LiTmS2 (R-3m): calculated and measured properties

Lattice constant c. Calculations give 17.96 Å with PBEsol. Measurements give 18.48 Å (α-NaFeO2 type, X-ray diffraction).

Lattice constant a. Calculations give 3.831 Å with PBEsol. In the lab it is 3.829 Å (α-NaFeO2 type, X-ray diffraction).